Within r2SCAN, B4CrMg [P6/mmm] is found to have a real part ε1 of the complex permittivity for 633 nm light of 3.3 and an ε2 at 633 nm of 15.